Compound & Space group & Functional & Mean density of states in a window of roughly ±0.2 eV centred on E$_{F}$ [states/eV per atom] & Mean magnitude of the group velocity on the Fermi surface [10⁵ m/s] \\
\hline
CrCo & P4/mmm & MS2 & 0.635 & 4.754 \\